Au6AgIn2, (100)-oriented film, approximately 9 Å thick, with Sn on the outermost In sites / BEEF-vdW / work function Φ 4.6 eV